Simulation summary

- NaZnAs (space group P4/nmm), on the lattice of NaFeAs: PBEsol average nearest-neighbor distance 2.608 Å, ⟨d_NN⟩ (Zn site, 4-fold coordination) 2.493 Å